DFT results

| formula | case | method | remark | result |
|---|---|---|---|---|
| a-HfO2 (6.7 OH/nm²) | reaction O-H* + HfCl4 → O-HfCl3* + HCl at a full inhibitor layer of acetylacetone (enol) (bound by Hacac + OH* → C5H7O2* + H2O; 3.3 per nm²), 1.19 nm² periodic slab model | HSE06-D3(BJ)//r2SCAN+rVV10 | not checked against measurements; one patch of a glass that a learned potential made; the top may be a constrained point on the way into the layer | transition-state energy (relative to the separated reactants) -0.21 eV; shift of the transition-state energy by the inhibitor (inhibited less uninhibited surface, each at its best site) 1.55 eV |
| hydroxylated α-cristobalite SiO2(101) with 4.9 single silanols per nm² | reaction O-InMe2* + O3 → O-InMe(OOOMe)* (oxidant's insertion; following O-H* + InMe3 → O-InMe2* + CH4; the grafted In is bonded to one O and one OH of the surface), 1.63 nm² simulation cell | RPBE//r2SCAN+rVV10 | not checked against measurements; one determinant describes ozone poorly | transition-state energy (relative to the separated reactants) 0.02 eV; reverse barrier 1.88 eV |
| pristine W(110) | reaction [CH2O]* + Ru(EtCp)2 → EtCp* + [CH2O]Ru(EtCp)* (Ru(EtCp)2 = bis(ethylcyclopentadienyl)ruthenium) at a full inhibitor layer of trimethoxy(propyl)silane (bound by Si(nPr)(OMe)3 → SiC5H13O2* + CH2O* + ½ H2; 2.0 per nm²), 1.48 nm² periodic slab model | r2SCAN+rVV10 | not checked against measurements; from a constrained structure, not a true saddle | transition-state energy (relative to the separated reactants) 4.85 eV; activation barrier (from the adsorbed state) 5.88 eV |
| pristine Cu(111) | reaction C5HF6O2* + H2O → Hhfac + OH* at a full inhibitor layer of hexafluoroacetylacetone (enol) (bound by Hhfac → C5HO2F6* + ½ H2; 2.7 per nm²), 1.48 nm² periodic slab model | r2SCAN+rVV10 | this method missed its lab check on layers' densities and losses | transition-state energy (relative to the separated reactants) 0.13 eV; reaction energy (from the separated reactants to the adsorbed products) 0.04 eV; reaction energy (from the separated reactants to the separated products) 0.79 eV; desorption energy of the gaseous product 0.74 eV |